Calculated properties

AuCu4 (Immm), neutral Cu vacancy (next to 1 Au and 11 Cu), 35-atom cell by r2SCAN => electronic DOS in a window of about ±0.4 eV centered on the Fermi energy 0.287 states/eV per atom
Ca6NiAs2 (P-62m), (10-10) surface, 13.6 Å film by r²SCAN+rVV10 => electronic DOS in a window of about ±0.2 eV centered on the Fermi energy 0.450 states/eV per atom
ZrTiAs2Te2 (Imm2) by r2SCAN => theoretical bandgap energy 0.00 eV
H<sub>2</sub>MoO<sub>3</sub>Cl<sub>2</sub> (Pmn2<sub>1</sub>), W substituting for Mo (W<sub>Mo</sub>), sublattice concentration 1/4 by GW (G0W0 from r²SCAN) => theoretical largest spacing between adjacent energy levels near the Fermi level 4.167 eV, theoretical energy of the lowest unoccupied state relative to the highest occupied state 4.167 eV
RuPt<sub>12</sub>Pd<sub>3</sub> (P4/mmm), neutral C at an interstitial site (C<sub>i</sub>), 32-atom cell, μ<sub>i</sub> = μ<sub>i</sub>(pure element) by r2SCAN (remark: doubtful) => E<sub>f</sub> 1.80 eV
Pb<sub>3</sub>SSe<sub>2</sub> (P2<sub>1</sub>/m), neutral Se vacancy defect (Vac<sub>Se</sub>) (site 2 of 2), 24-atom cell, μ<sub>i</sub> = μ<sub>i</sub>(pure element) by PBEsol => E<sub>f</sub> 2.21 eV
gallium orthovanadate (C2/m), (001) surface plane, film 6.2 angstroms in thickness by HSE06 => valence band maximum below the vacuum level 7.89 eV
WCrMn<sub>4</sub> (F-43m) by r2SCAN => length of lattice vector a 6.527 Å